orthorhombic Fe6BC [Pmc21, orthorhombic] by r²SCAN+DMFT at 600 K with a fixed double counting → relative change in ρ at one-tenth of the assumed scattering rate 6 %, paramagnetic-state electron thermal conductivity at 600 K from dynamical mean-field theory 15.4 W/(m K)
orthorhombic Mn6LaGe6 [Cmmm, orthorhombic] by r²SCAN+DMFT at 600 K with a fixed double counting → relative change in ρ at one-tenth of the assumed scattering rate 1 %, DMFT power factor in the paramagnetic state at 600 K 0.3 μW/(cm K²), paramagnetic-state electron thermal conductivity at 600 K from dynamical mean-field theory 6.3 W/(m K)
tetragonal CoFe5 [P4/mmm, tetragonal] by r²SCAN+DMFT at 600 K with a fixed double counting → relative change in ρ at one-tenth of the assumed scattering rate 11 %, DMFT power factor in the paramagnetic state at 600 K 0.0 μW/(cm K²), paramagnetic-state electron thermal conductivity at 600 K from dynamical mean-field theory 20.4 W/(m K)
trigonal NiMnSb2 [P-3m1, trigonal] by r²SCAN+DMFT at 600 K with a fixed double counting → relative change in ρ at one-tenth of the assumed scattering rate 17 %, DMFT power factor in the paramagnetic state at 600 K 1.0 μW/(cm K²), paramagnetic-state electron thermal conductivity at 600 K from dynamical mean-field theory 14.9 W/(m K)